Computed values

InGaZnO4 [No. 8] by PBE0@PBE → theoretical band gap Eg 3.97 eV [experiment: InGaZnO4 (R-3m): band gap = 3.5 eV (single crystal)]